With HSE06-D3(BJ)//r2SCAN+rVV10, we obtain for MoOCl4 adsorbed on aminated monoclinic HfO2(001), with 3.8 bridging NH2 and 3.8 bridging OH per nm² (1.06 nm² cell) (remark: not checked against measurements; the slab has a lower form) a molecular adsorption energy (negative if bound) of -1.54 eV.
With optB88-vdW//r2SCAN+rVV10, we obtain for tetrakis(dimethylamido)hafnium adsorbed on a full inhibitor layer of (3-aminopropyl)triethoxysilane (bound by APTES → SiC7H18NO2* + C2H5O*; 1.3 per nm²), less one molecule per cell, on clean W(110) (in-plane cell area 1.48 nm²) (remark: not checked against measurements; the inhibitors move aside, over an unknown barrier) a molecular adsorption energy (negative if bound) of -2.18 eV.
With r2SCAN+rVV10, we obtain for Mo(CO)6 adsorbed on a full inhibitor layer of acetylacetone (enol) (bound by Hacac → C5H7O2* + ½ H2; 3.4 per nm²), less one molecule per cell, on clean (100)-oriented TiN surface (in-plane cell area 1.78 nm²) (remark: not checked against measurements) a molecular adsorption energy (negative if bound) of -0.43 eV.
Calculations on bis(ethylbenzene)molybdenum adsorbed on amorphous SiO2 with a surface F density of 4.1 nm⁻² (in-plane cell area 1.45 nm²) with rev-vdW-DF2//r2SCAN+rVV10 (remark: not checked against measurements; a structure isn't fully relaxed; one patch of a glass that a learned potential made; the slab has a lower form) yield a molecular adsorption energy (negative if bound) of -0.65 eV.